monoclinic HfO2 [P21/c], N on O's site next to interstitial Cu, charge +1, spin 1/2, on the O site with 3 Hf at a mean 2.08 Å, about C1 symmetry, nucleus: Hf with 7 O at 2.04 to 2.23 Å and 1 Cu at 2.54 Å, 2.54 Å from the atom with the most spin / PBEsol on HSE06 geometries / net spin on the atom (in its Voronoi cell): -0.004 electrons
4H-SiC [P63mc, No. 186], Cl replacing C adjacent to B replacing C, 4H polytype, charge -1, spin 1/2, on the hexagonal site of C and the quasi-cubic site of C, about C1 symmetry, nucleus: Si with 4 C at 1.89 to 1.90 Å and 1 Si at 2.64 Å, 2.64 Å from the atom with the most spin / PBEsol on HSE06 geometries / net spin on the atom (in its Voronoi cell): 0.054 electrons
diamond cubic Si [Fd-3m], Au on Si's site next to Sn on Si's site, charge 0, spin 1/2, about Cs symmetry, nucleus: Si with 4 Si at 2.32 to 2.36 Å, 4.7 Å from the atom with the most spin, mean of 2 alike / PBEsol on HSE06 geometries / net spin on the atom (in its Voronoi cell): 0.017 electrons
HfSiO4 [I41/amd, No. 141], Y replacing Hf adjacent to P replacing Si, charge -1, spin 1/2, about C1 symmetry, nucleus: Si with 4 O at 1.62 to 1.63 Å, 5.47 Å from the atom with the most spin / DFT-HSE06 (remark: this charge is never the stable one) / net spin on the atom (in its Voronoi cell): 0.001 electrons